Calculated properties

Task: estimate the GLLB-SC result for a sheet of InGaSe2 (Cm) (2 layers).
Answer: harmonic mean of the directional hole effective masses 3.045 m0

Q: What does r2SCAN give for rock-salt zinc oxide(001) surface (Fm-3m, no. 225) (t_film = 13.0 Å) (remark: doubtful: it includes the strain energy of another functional's geometry)?
A: The surface energy σ is 0.94 J m⁻².

Q: What does PBE0@PBE give for the (100) surface of matlockite-type SrFBr (P4/nmm) (8.3 Å film)?
A: The calculated lowest direct bandgap is 6.124 eV.

Task: estimate the PBE result for L10 CuAu(110) surface (t_film = 6.2 Å).
Answer: average nearest-neighbor distance 2.690 Å, film thickness (nucleus to nucleus) 4.106 Å and shortest interatomic distance 2.660 Å